Computed values

r²SCAN on HSE06 geometries run on hexagonal lanthanum(III) oxide, germanium atom occupying a lanthanum lattice site next to the oxygen self-interstitial, charge 0, spin 1/2, about C1 symmetry, nucleus: La with 7 O at 2.36 to 2.72 Å, 2.63 Å from the atom with the most spin (remark: this charge is never the stable one; the isotropic part lacks core polarization) finished: isotropic ¹³⁹La hyperfine coupling a = -11.8 MHz, axial ¹³⁹La hyperfine coupling b (A∥ = a + 2b) = -1.13 MHz